r2SCAN run on ZrVTi₂Si₄ (No. 25) finished: enthalpy of formation = -0.5 eV/atom
MACE-MPA-0 (machine-learned potential) run on zirconium digermanide (No. 63), +3.6% uniaxial strain along [100] finished: strain energy = 12.90 meV/atom, stress along the uniaxial loading direction (positive for tension) = 6.038 GPa
LDA run on Na₂Zn₂SiSe (No. 99) (remark: doubtful: the gap is so narrow that the bands may be inverted) finished: average electron effective mass = 0.13 m0
optB86b-vdW run on PtNiSi₂ (No. 26), at 10 GPa finished: DOS near E_F (about ±0.2 eV) = 0.223 states/eV per atom
PW91 run on TiFe (No. 221) (remark: doubtful) finished: DOS near E_F (about ±0.2 eV) = 0.289 states/eV per atom, ⟨v_F⟩ = 4.195 10⁵ m/s
PBEsol run on Mo3RuCN3 (P3m1) finished: enthalpy of formation = -0.2 eV/atom
PBEsol run on Sc₂InAl₂N₅ (No. 71), +1.5% uniaxial strain along [100] finished: average electron effective mass = 0.65 m0
PET-MAD-S 1.6 (machine-learned potential) run on Ag₂CuSn (No. 156) finished: elastic tensor component C44 = 17.13 GPa, Poisson's ratio (Hill) = 0.403, longitudinal sound velocity v_l (polycrystalline) = 3.393 km/s, polycrystalline shear wave velocity = 1.366 km/s, Θ_D (elastic) = 175.6 K
Stillinger-Weber (force field) run on Hg₆STe₅ (No. 115) finished: elastic tensor component C44 = 18.73 GPa, Poisson's ratio (Hill) = 0.349, longitudinal sound velocity v_l (polycrystalline) = 2.862 km/s, polycrystalline shear wave velocity = 1.379 km/s, Θ_D (elastic) = 145.2 K
PBE0 run on Sn₂SeTe (No. 38) finished: theoretical E_gap = 0.9 eV
PET-OMAD-S+D3(BJ) (machine-learned potential) run on alpha-silicon nitride, -0.8% uniaxial strain along [0001] finished: strain energy = 0.806 meV/atom, stress along the uniaxial loading direction (positive for tension) = -3.055 GPa
PBE run on CdMnTe₂ (No. 12) finished: magnetization M = 0.0 μB per atom